Computed values

Formula; Symmetry; Case; Method; ΔH relative to the NaCl-type structure [meV per atom]
wurtzite InSb; -; under 1 GPa pressure; MACE-MPA-0 (machine-learned potential); -81.69
orthorhombic GeSe; -; under 2 GPa pressure; DFT-LDA; 27.19
hexagonal SnS; #186; under 1.5 GPa pressure; DFT (r2SCAN); 189.4